Computed values

According to PBEsol, Cd2Al5 [I4/mmm] has a density of states within about 0.2 eV of the Fermi level of 0.370 states/eV per atom. According to PBE, the (100) surface plane of monoclinic ordered MnSi0.5Ge0.5 [No. 4] (d_slab = 13.7 Å) has a density of states within about 0.2 eV of the Fermi level of 0.615 states/eV per atom, a spin polarisation near the Fermi level of -31.70 % and a largest spin moment on one atom of 2.803 μB. According to r2SCAN, the (001) surface of Ni3Sn2 [Pnma] (16.4 Å film) has a density of states within about 0.2 eV of the Fermi level of 0.621 states/eV per atom. According to PBE, orthorhombic Cu2NiSn [No. 63] has a density of states within about 0.2 eV of the Fermi level of 0.464 states/eV per atom.